Compound  Space group  Case  Functional  Result
tetragonal Sr4SnTe5  I4/mmm  -1.5% uniaxial deformation along [001]  r2SCAN meta-GGA  strain energy Es 2.313 meV/atom; axial stress under uniaxial loading (tensile positive) -1.385 GPa
cubic GaNbO4 (gallium niobate)  F-43m  +0.75% uniaxial deformation along [110]  GGA-PBEsol  strain energy Es 0.223 meV/atom; axial stress under uniaxial loading (tensile positive) 0.383 GPa
chalcopyrite copper aluminum telluride  -  biaxially strained by -3% in the (100) plane  MACE-MPA-0+D3(BJ) (machine-learned potential)  strain energy Es 10.30 meV/atom; half-trace of the in-plane stress tensor (compression negative) -2.070 GPa
6H-silicon carbide  P63mc  biaxially strained by +0.8% in the (0001) plane  GFN1-xTB (tight binding)  strain energy Es 2.188 meV/atom; half-trace of the in-plane stress tensor (compression negative) 3.833 GPa
rhombohedral MgZn4Se3Te2  R3m  biaxially strained by +2% in the (0001) plane  PET-OMat-S (machine-learned potential)  strain energy Es 5.911 meV/atom; half-trace of the in-plane stress tensor (compression negative) 1.706 GPa
trigonal RaMgPH  P3m1  biaxially strained by +0.5% in the (0001) plane  GGA-PBEsol  strain energy Es 0.344 meV/atom; half-trace of the in-plane stress tensor (compression negative) 0.534 GPa
gamma-CsPbI3  Pnma  -1.6% uniaxial strain along [100]  r2SCAN meta-GGA  strain energy Es 0.364 meV/atom; axial stress under uniaxial loading (tensile positive) -0.159 GPa
Pb5S4Te  R-3m  +2% biaxial strain in the (11-20) plane  PET-OMat-S (machine-learned potential)  strain energy Es 5.936 meV/atom; half-trace of the in-plane stress tensor (compression negative) 1.608 GPa
wurtzite boron phosphide  P63mc  biaxially strained by +2.25% in the (11-20) plane  r2SCAN meta-GGA  strain energy Es 16.41 meV/atom; half-trace of the in-plane stress tensor (compression negative) 9.593 GPa
GeSiC2  R3m  +1.2% shear strain between [1-100] and [0001]  mBEEF  strain energy Es -0.281 meV/atom; shearing stress (τ) 1.029 GPa
tetragonal NbRh2Al3  P4/mmm  +2% (001) biaxial strain, out-of-plane dimension fixed  PET-OMat-S (machine-learned potential)  strain energy Es 13.20 meV/atom; half-trace of the in-plane stress tensor (compression negative) 6.878 GPa
AlB3N4  P-4m2  +2.4% biaxial strain in the (001) plane  DFT-LDA  strain energy Es 16.57 meV/atom; half-trace of the in-plane stress tensor (compression negative) 15.62 GPa
wurtzite indium(III) phosphide  -  -0.75% uniaxial deformation along [1-100]  PET-MAD-S 1.6 (machine-learned potential)  strain energy Es 0.371 meV/atom; axial stress under uniaxial loading (tensile positive) -0.613 GPa
La2Rh4NiPdB2  I4/mmm  +3% uniaxial strain along [001]  MACE-MPA-0 (machine-learned potential)  strain energy Es 6.903 meV/atom; axial stress under uniaxial loading (tensile positive) 4.647 GPa
davemaoite (calcium metasilicate)  Pm-3m  +2% uniaxial deformation along [001]  r2SCAN meta-GGA  strain energy Es 3.063 meV/atom; axial stress under uniaxial loading (tensile positive) 5.269 GPa
rhombohedral Sc5Al2N7  R-3m  biaxially strained by +0.5% in the (0001) plane  GGA-PBEsol  strain energy Es 0.846 meV/atom; half-trace of the in-plane stress tensor (compression negative) 2.600 GPa
Sr4CdHgAs4  Cm  +1% biaxial strain in the (001) plane  DFT-LDA  strain energy Es 1.662 meV/atom; half-trace of the in-plane stress tensor (compression negative) 0.957 GPa
L21 TaFe2Al  -  biaxially strained by +1.6% in the (110) plane  PET-OMat-S (machine-learned potential)  strain energy Es 8.827 meV/atom; half-trace of the in-plane stress tensor (compression negative) 6.656 GPa
rhombohedral Cd5Se3Te2  R3m  -1.5% uniaxial deformation along [0001]  GGA-PBEsol  strain energy Es 1.174 meV/atom; axial stress under uniaxial loading (tensile positive) -0.817 GPa
palmierite-type Ba3Nb2O8  R-3m  -2.4% (0001) biaxial strain, out-of-plane dimension fixed  SevenNet-l3i5 (machine-learned potential)  strain energy Es 8.587 meV/atom; half-trace of the in-plane stress tensor (compression negative) -3.305 GPa
gahnite (zinc aluminate)  -  -0.75% uniaxial deformation along [110]  DFT-LDA  strain energy Es 0.532 meV/atom; axial stress under uniaxial loading (tensile positive) -2.267 GPa
rhombohedral MgAl2TiO6  R3  -2.4% uniaxial deformation along [0001]  MACE-MPA-0 (machine-learned potential)  strain energy Es 4.761 meV/atom; axial stress under uniaxial loading (tensile positive) -6.564 GPa
trigonal Al3PAsSb  P3m1  biaxially strained by +2.4% in the (11-20) plane  GGA-PBEsol  strain energy Es 11.72 meV/atom; half-trace of the in-plane stress tensor (compression negative) 3.222 GPa
trigonal GeSi2  P-3m1  biaxially strained by -3% in the (0001) plane  SCAN+rVV10  strain energy Es 28.82 meV/atom; half-trace of the in-plane stress tensor (compression negative) -7.732 GPa
rhombohedral ZnAlPSe  R3m  biaxially strained by +1.6% in the (0001) plane  GGA-PBEsol  strain energy Es 4.817 meV/atom; half-trace of the in-plane stress tensor (compression negative) 2.437 GPa
NbGa  Cmcm  -1% biaxial strain in the (010) plane  SevenNet-0 (machine-learned potential)  strain energy Es 2.432 meV/atom; half-trace of the in-plane stress tensor (compression negative) -2.354 GPa
LiScAlBiO6  R3  -3% uniaxial strain along [1-100]  GGA-PBEsol  strain energy Es 5.862 meV/atom; axial stress under uniaxial loading (tensile positive) -5.766 GPa
trigonal NbGaF6  P312  biaxially strained by -0.8% in the (0001) plane  rMS-RPBEl  strain energy Es 0.494 meV/atom; half-trace of the in-plane stress tensor (compression negative) -0.168 GPa
MgMoN2  P63/mmc  +3% biaxial strain in the (0001) plane, other dimensions held  r2SCAN meta-GGA  strain energy Es 37.08 meV/atom; half-trace of the in-plane stress tensor (compression negative) 19.45 GPa
wurtzite InN  P63mc  +1.5% shear strain between [1-100] and [0001]  r2SCAN meta-GGA  strain energy Es 0.552 meV/atom; shearing stress (τ) 0.757 GPa
SC16 gallium(III) arsenide  -  biaxially strained by +0.75% in the (111) plane  bond-order (force field)  strain energy Es -4.922 meV/atom; half-trace of the in-plane stress tensor (compression negative) -0.016 GPa
rhombohedral HgZn3Se2Te2  R3m  uniaxial strain ∥ [1-100]: +2%, transverse dimensions constant  Stillinger-Weber (force field)  strain energy Es 3.171 meV/atom; axial stress under uniaxial loading (tensile positive) 1.850 GPa